An inhibitor layer of (diethylamino)trimethylsilane (bound by SiMe3(NEt2) → SiC7H18N* + ½ H2) on Cu(111) (clean surface) (1.48 nm² surface unit cell, packing density 0.7 molecules/nm²) was studied in r2SCAN+rVV10 (remark: this layer may not form), where its work function equals 3.27 eV. Within rev-vdW-DF2//r2SCAN+rVV10, the reaction H2O → OH* + H* (dissociative adsorption) on clean (110) surface of Mo (1.12 nm² surface cell) (remark: not checked against measurements) is found to have an adsorption energy before reaction (negative if bound) of -0.68 eV and a reaction energy (from the separated reactants to the product) of -2.09 eV.